| Crystal | Case | Method | Remark | lg(r_net / s⁻¹) per site, competing pathways excluded, T = 150 °C | lg(r_net / s⁻¹) per site, competing pathways excluded, T = 250 °C | lg(r_net / s⁻¹) per site, competing pathways excluded, T = 350 °C | lg(r_net / s⁻¹) per site, competing pathways excluded, T = 450 °C |
|---|---|---|---|---|---|---|---|
| amorphous HfO2 with 6.7 OH per nm² | reaction O-H* + Mo(NMe2)4 → O-Mo(NMe2)3* + HNMe2 (Mo(NMe2)4 = tetrakis(dimethylamido)molybdenum), 1.19 nm² cell, gas at 10 Pa | transition-state theory on ωB97M-V//r2SCAN+rVV10 | r2SCAN+rVV10 missed its lab check on sticking probabilities; a spin crossing wasn't calculated; a structure isn't fully relaxed; its electronic state is in doubt; one patch of a glass that a learned potential made; the path was followed in a higher electronic state | 4.2 | 4.1 | 4.0 | 3.2 |
| silicon (100)-(2×1) surface in which every dimer carries one OH group and one hydrogen atom (OH always on the same side of the row) | reaction Si-H* + MoCl5 → Si-MoCl4* + HCl, surface cell area 1.18 nm², p = 10 Pa | transition-state theory on HSE06-D3(BJ)//r2SCAN+rVV10 | r2SCAN+rVV10 missed its lab check on sticking probabilities; a lower path may exist; a lower, reacted state exists; includes a surface proton's move; its electronic state is in doubt; with estimated vibrations | -1.9 | 1.3 | 2.6 | 2.3 |